According to PBEsol on r2SCAN+rVV10 geometries, a free-standing (010) slab of polar orthorhombic (Pca21) Hf₀.₅Zr₀.₅O₂ with 8 cation layers (polarization along the c axis, alternating Hf/Zr layers, coverage of 2 H₂O per 27 Å² on each surface) (remark: not checked against measurements) has a formation energy relative to monoclinic P21/c bulk and gas-phase H₂O at 0 K of 16.4 meV per cation.